Relaxed structures from a DFT study of BCl3 adsorbed on AlN(0001), with three F for every four top Al atoms

They can include metastable forms and reference structures, such as a clean host or a free molecule. Learned potentials proposed many of the starting structures, and made any amorphous part.

A slab (Al48F9H9N48), relaxed in r2SCAN+rVV10 with the first 57 atoms held:
114
Lattice="10.7517 0 0 -5.3759 9.3113 0 0 0 28" pbc="T T F"
H 1.787 0.009 5
H -0.885 1.552 5
H 1.787 3.095 5
H 7.163 3.113 5
H 4.49 4.655 5
H 1.787 6.216 5
H 7.163 6.198 5
H -0.885 7.759 5
H 1.787 9.302 5
N 7.169 0.002 6.022
N 4.48 1.552 6.022
N 9.854 1.552 6.023
N 1.793 3.105 6.023
N 7.169 3.102 6.022
N -0.896 4.656 6.022
N 4.478 4.656 6.023
N -3.583 6.209 6.022
N 1.793 6.206 6.023
N -0.898 7.759 6.023
N 4.48 7.759 6.022
N -3.583 9.309 6.023
Al 3.621 0.064 6.586
Al 0.896 1.552 6.617
Al 6.199 1.552 6.586
Al 3.621 3.04 6.586
Al -1.755 3.167 6.586
Al 0.823 4.655 6.586
Al 6.272 4.656 6.617
Al -1.755 6.144 6.586
Al 3.621 6.271 6.586
Al 0.896 7.759 6.617
Al 6.199 7.759 6.586
Al 3.621 9.248 6.586
N 3.584 0 8.481
N 8.96 0 8.481
N 0.896 1.552 8.481
N 6.272 1.552 8.481
N -1.792 3.104 8.481
N 3.584 3.104 8.481
N 0.896 4.656 8.481
N 6.272 4.656 8.481
N -1.792 6.207 8.481
N 3.584 6.207 8.481
N -4.48 7.759 8.481
N 0.896 7.759 8.481
Al 1.792 0 9.069
Al 7.168 0 9.069
Al -0.896 1.552 9.069
Al 4.48 1.552 9.069
Al 1.792 3.104 9.069
Al 7.168 3.104 9.069
Al -0.896 4.656 9.069
Al 4.48 4.656 9.069
Al -3.584 6.207 9.069
Al 1.792 6.207 9.069
Al -0.896 7.759 9.069
Al 4.48 7.759 9.069
N 4.513 1.575 10.944
N 1.794 3.061 10.943
N -0.893 4.652 10.927
N 4.447 4.673 10.944
N 7.162 6.204 10.926
N -0.89 7.763 10.926
N 7.164 0.011 10.976
N -0.88 1.547 10.976
N 7.185 3.114 10.957
N 1.775 6.222 10.957
N 4.469 7.75 10.977
N -3.588 9.294 10.957
Al 3.605 0.02 11.503
Al 0.903 4.628 11.503
Al 6.244 4.663 11.511
Al -1.791 6.207 11.506
Al 8.96 0 11.605
Al 0.909 1.519 11.624
Al 6.294 1.579 11.617
Al -1.766 3.111 11.58
Al 3.584 3.104 11.57
Al 3.549 6.213 11.618
Al 6.265 7.733 11.58
Al 0.877 7.778 11.587
N 3.644 0.051 13.338
N 0.911 4.577 13.339
N 6.197 4.683 13.345
N 3.584 3.104 13.439
N -1.791 6.208 13.358
N 8.96 0.001 13.483
N -1.725 3.155 13.482
N 6.284 7.676 13.482
N 0.818 7.792 13.488
N 0.949 1.446 13.559
N 6.338 1.651 13.555
N 3.465 6.215 13.555
Al 7.232 3.285 14.009
Al -0.822 4.752 14.022
Al 7.215 6.096 14.024
Al 1.603 6.17 14.01
Al -1.017 7.776 14.022
Al -3.458 9.166 14.009
Al 7.172 0.018 14.127
Al -0.884 1.541 14.127
Al 4.495 1.583 14.065
Al 1.812 3.076 14.068
Al 4.444 4.654 14.069
Al 4.464 7.754 14.124
F 7.775 4.758 15.261
F 0.06 5.899 15.261
F -2.454 7.964 15.26
F 4.266 1.333 15.693
F 1.712 3.401 15.695
F 4.769 4.582 15.697
F 9.718 1.727 15.768
F 4.699 7.792 15.765
F 1.713 9.113 15.769
